NiRh4Sr2Sb3 in P-4m2, no. 115, neutral antimony vacancy (4-fold site), 30-atom supercell, elemental reference states by r²SCAN => ΔE_f 2.83 eV